Calculated properties

α-quartz SiO2(0001) with 9.7 geminal silanols per nm², etch step (*O)2Si(OH)2 + HF(g) + NH3(g) → (*O)SiF(OH)2 + *OH + NH3(g) (HF breaking the Si-O back bond, with NH3 as the proton's relay), 1.44 nm² cell | r2SCAN+rVV10 (remark: not checked against measurements; a proton is already shared or passed in the adsorbed state) | joint adsorption energy of both molecules prior to reaction, with negative values for bound states: -1.43 eV